| Formula | Symmetry | System | Method | Lowest ω_opt(Γ) (< 0 if imaginary) [1/cm] |
|---|---|---|---|---|
| CsO4Br | F-43m, cubic | on the lattice of CsO4Cl | DFT-r2SCAN | 35.81 |